Calculated properties

compound & case & theory & remark & result \\
\hline
non-crystalline Si$_3$N$_4$ with 4.3 surface NH$_2$ and 4.3 surface NH per square nanometer & reaction [C2H3O2]* + MoCl5 → Cl* + [C2H3O2]MoCl4 at a full inhibitor layer of acetic acid (bound by AcOH + NH2* → C2H3O2* + NH3; 4.3 per nm²), less one molecule per cell,, 1.16 nm² cell & r²SCAN+rVV10 & one patch of a glass that a learned potential made; the slab has a lower form & q$_B$(reacting Si, TS) from Bader charge analysis 3.01 e; q$_B$(reacting O, TS) from Bader charge analysis -1.20 e; q$_B$(reacting Mo, TS) from Bader charge analysis 2.19 e; q$_B$(reacting Cl, TS) from Bader charge analysis -0.51 e \\
a-SiO$_2$ with an OH site density of 4.1 sites/nm² & reaction [C2H3O2]* + Zr(NMe2)4 → NMe2* + [C2H3O2]Zr(NMe2)3 (Zr(NMe2)4 = tetrakis(dimethylamido)zirconium) at a full inhibitor layer of acetic acid (bound by AcOH + OH* → C2H3O2* + H2O; 3.4 per nm²), less one molecule per cell,, 1.45 nm² cell & r²SCAN+rVV10 & an unconfirmed saddle; one patch of a glass that a learned potential made; the slab has a lower form & q$_B$(reacting Si, TS) from Bader charge analysis 3.27 e; q$_B$(reacting O, TS) from Bader charge analysis -1.33 e; q$_B$(reacting Zr, TS) from Bader charge analysis 2.43 e; q$_B$(reacting N, TS) from Bader charge analysis -1.52 e \\